| compound | symmetry | functional | S (n-type, 10²⁰ cm⁻³, 300 K, constant τ) [uV/K] | p-type conductivity mass at 300 K and a doping level of 10²⁰ cm⁻³ [m₀] | thermopower at 300 K for hole doping of 10²⁰ cm⁻³ within the constant scattering time approximation [uV/K] | n-type PF_best/PF_worst at 300 K and the optimal doping for the best axis | ratio of the maximum p-type power factor along the best axis to the worst-axis power factor at the same carrier concentration and 300 K | complexity factor N_v*K* at an electron doping level of 10²⁰ cm⁻³ and T = 300 K |
|---|---|---|---|---|---|---|---|---|
| AuAt | F-43m | Boltzmann transport at a constant relaxation time (r2SCAN's bands fitted to HSE06's, with spin-orbit coupling) | -45 | 0.44 | 69 | 1.0 | 1.0 | 1.0 |
| tetragonal InTe | I4/mcm | Boltzmann transport at a constant relaxation time (r2SCAN's bands fitted to HSE06's, with spin-orbit coupling) | -101 | 0.32 | 49 | 1.1 | 5.9 | 4.9 |